Computed values

formula  space group  case  theory  remark  work function [eV]  experiment
Mo₃TlSe₃  P6₃/m  (0001) face, 4.5 Å film  DFT-PBEsol  doubtful  4.50  -
Ag₃Sn  -  (100) film, about 7 Å thick, with Pd for the outermost Ag  r²SCAN+SOC  doubtful  4.51  -
orthorhombic copper germanium selenide  -  (010) face, 5.9 Å film  DFT-PBEsol  -  4.97  -
ZrTa₂C₃  I4/mmm  (001) face, 13.5 Å film  DFT-PBEsol  -  3.78  -
NiAl  -  (110) film, about 12 Å thick, with Fe for the outermost Al  DFT-PBEsol  -  4.81  -
LiPd  -  (11-20) film, about 10 Å thick, with Cd for the outermost Li  DFT-PBE  -  4.19  -
Fe₃NiP₂  Pmn2₁  (100) face, 5.3 Å film  WC  -  4.54  -
PdAsSe  -  (110) film, about 9 Å thick  DFT-PBEsol  -  5.08  -
calcium monosilicide  -  (001) film, about 8 Å thick, with Sr for the outermost Ca  DFT-PBEsol  -  2.81  -
hcp hafnium  -  (101̄0) face, 21.9 Å film  DFT-PBEsol  -  3.99  Hf (P63/mmc): work function = 3.6 eV (Richardson value, thermionic emission)
NbSeTe  P6₃mc  sheet, 5 layers  PBE+rVV10L  doubtful  5.05  -
WGeSi  I4mm  (110) face, 9.3 Å film  revPBE  -  4.46  -